When tetragonal Al₄NiSc₂Ge₂ (I4/mmm, No. 139) is calculated with hybrid DFT (HSE06), the computed bandgap energy is 0.00 eV. We ran PET-OMat-S (machine-learned potential) on hexagonal SnY₂C (P6₃/mmc, No. 194) and found that its volume per atom is 22.6 Å³/atom. We ran DFT-PBEsol on Cu substituting for Zn in orthorhombic ZnSiN2 (Pna21) (1 in 8) and found that its substitution energy is 2.27 eV. We ran HSEsol+SOC on orthorhombic Cu₂GeSSe₂ (100) (Cmc2₁, No. 36) (film 11.5 angstroms in thickness) and found that its ionization potential is 5.50 eV. We ran r²SCAN+rVV10 on a neutral Al vacancy in Mn2AlSi (P4/mmm) (32-atom cell) and found that its DOS near E_F (about ±0.4 eV) is 0.542 states/eV per atom, its spin polarization near the Fermi level is -43.76 %, its total spin magnetic moment of the cell is 22.25 μ_B and its highest spin moment of any atom is 2.801 μ_B. When monoclinic Si₅CGe₄ (Cm, No. 8) is calculated with PET-MAD-S 1.6 (machine-learned potential) (remark: without LO-TO splitting), the maximum zone-center phonon frequency (no LO-TO splitting) is 613 cm-1. When ZrRuCo4 (F-43m) is calculated with MACE-MPA-0 (machine-learned potential), the volume per atom is 13.0 Å³/atom. We ran LAK on a neutral vacancy on the niobium sublattice (site 2 of 5) in tetragonal RhMoNb₁₄ (P4/mmm, No. 123) (32-atom simulation cell) and found that its DOS near E_F (about ±0.4 eV) is 0.934 states/eV per atom.